Calculated properties

compound; space group; system; theory; remark; result; lab value
Tl2SnCl6; Fm-3m; +0.8% biaxial strain in the (110) plane; PBE; doubtful; hole eff. mass (directional harmonic avg.) 1.835 mₑ; -
NbReS₂Se₂; Cm; -; LDA; -; hole eff. mass (directional harmonic avg.) 0.770 mₑ; -
SrPbTi₂O₆; Fm3̄m; -; RPBE; doubtful; hole eff. mass (directional harmonic avg.) 1.457 mₑ; -
SnGeS₂; Cm; -; PBE; doubtful: the gap is so narrow that the bands may be inverted; hole eff. mass (directional harmonic avg.) 0.216 mₑ; -
Ga3AlP3As; Cm; -1.5% biaxial strain in the (001) plane; LDA; -; "hole eff. mass (directional harmonic avg.) 0.213 mₑ; energy difference ΔE with respect to the unstrained lattice 4.693 meV/atom; ⟨σ∥⟩ (tension positive) -2.511 GPa"; -
Ge4SSe2Te; Pm; -; LDA; -; hole eff. mass (directional harmonic avg.) 0.303 mₑ; -
ferruccite (sodium tetrafluoroborate); Cmcm; -; RPBE; doubtful; hole eff. mass (directional harmonic avg.) 7.588 mₑ; -
CuInBr4; P2/m; -; PBE+D3(BJ); doubtful; hole eff. mass (directional harmonic avg.) 2.635 mₑ; -
copper(I) sulfide; Pn3̄m; -; WC; -; "hole eff. mass (directional harmonic avg.) 0.514 mₑ; C11 73.97 GPa; C12 75.33 GPa; C44 -3.25 GPa"; Cu2S (phase not stated): hole mass = 0.7 m_e (300 K)
Cu₂AlGaO₄; P3̄m1; -; PBE; doubtful; hole eff. mass (directional harmonic avg.) 3.687 mₑ; -
BaTiO2S; Pm; -; LDA; -; "hole eff. mass (directional harmonic avg.) 0.593 mₑ; Hill shear modulus 35.77 GPa; E_Hill 92.14 GPa; Poisson's ratio from the Hill-averaged bulk and shear moduli 0.288; longitudinal wave speed cL in a polycrystal 4.984 km s⁻¹"; -
In₅BN₆; P31m; -; LDA; doubtful: the gap is so narrow that the bands may be inverted; hole eff. mass (directional harmonic avg.) 0.134 mₑ; -
In2SeS; -; sheet, +2% uniaxial strain in its plane, at right angles to a shortest lattice vector; PBEsol; doubtful; hole eff. mass (directional harmonic avg.) 2.915 mₑ; -
Li₂TiMoO₆; R3; -; PBEsol; -; hole eff. mass (directional harmonic avg.) 2.062 mₑ; -
B₆AlSb₇; R3; -; BLYP; -; hole eff. mass (directional harmonic avg.) 0.198 mₑ; -
ScGaAl₂N₄; Pm; +1.6% isotropic strain within the (001) plane; PBE; -; "hole eff. mass (directional harmonic avg.) 3.228 mₑ; energy difference ΔE with respect to the unstrained lattice 5.427 meV/atom; ⟨σ∥⟩ (tension positive) 4.631 GPa"; -
In₃GaSe₃S; P3m1; -; PBE+D3(BJ); -; hole eff. mass (directional harmonic avg.) 0.146 mₑ; -
Sc2Ge2Se5; P-3m1; -; RPBE; -; hole eff. mass (directional harmonic avg.) 0.610 mₑ; -
Cs₅SeCl₃; P6̄2m; -; PBE+D3(BJ); doubtful; hole eff. mass (directional harmonic avg.) 3.694 mₑ; -
scandium niobate; P4̄m2; under 8 GPa; PBEsol; -; hole eff. mass (directional harmonic avg.) 1.208 mₑ; -
HfSnSe₄; P3̄m1; -; optB88-vdW; -; hole eff. mass (directional harmonic avg.) 0.612 mₑ; -
GeSi₇; R3m; -0.8% isotropic strain within the (0001) plane; GFN1-xTB (tight binding); doubtful: the gap is so narrow that the bands may be inverted; hole eff. mass (directional harmonic avg.) 0.290 mₑ; -
BeCd₃S₂Se₂; P3m1; -; revPBE; -; hole eff. mass (directional harmonic avg.) 0.381 mₑ; -
SnSe2; -; sheet, +1.5% biaxial strain in its plane; r2SCAN; -; "hole eff. mass (directional harmonic avg.) 0.378 mₑ; energy difference ΔE with respect to the unstrained lattice 4.839 meV/atom; average in-plane stress (tensile positive) 1.198 N/m"; -